4H-SiC, pair made of C-site Cl and Si-site Be, 4H structure, net charge +1, at the C position with 4 Si atoms 1.89 Å away and the Si position with 4 C atoms 1.89 to 1.90 Å away by r2SCAN (remark: such values missed their lab check) -> mean initial-state C 1s binding energy shift of 2 atoms at 2.2 Å from the defect centre, relative to the pristine crystal -0.49 eV, C 1s EB(defective) − EB(pristine) in the initial-state picture for an atom 2.3 Å from the defect centre -0.49 eV, mean initial-state Si 2p binding energy shift of 2 atoms at 2.8 Å from the defect centre, relative to the pristine crystal 1.33 eV, Si 2p EB(defective) − EB(pristine) in the initial-state picture for an atom 2.9 Å from the defect centre 1.38 eV, mean initial-state Si 2p binding energy shift of 4 atoms at 3.1 Å from the defect centre, relative to the pristine crystal 0.15 eV, mean initial-state C 1s binding energy shift of 2 atoms at 3.3 Å from the defect centre, relative to the pristine crystal 0.67 eV